Simulation summary

PBEsol (partly with r2SCAN force constants) + T-matrix and Boltzmann transport gives a Mg interstitial (Mg_i) in 3C-SiC (charge state +2, free-carrier scattering neglected, defect concentration 1 × 10²⁰ cm⁻³) (remark: the same calculation in r2SCAN missed its lab check on dopants that give free carriers; the defect's scattering is probably a little low; may not be converged in the phonon mesh) a relative reduction in κ_ph (300 K) of 47 % and an additional thermal resistivity at room temperature of 1.8 m K/kW.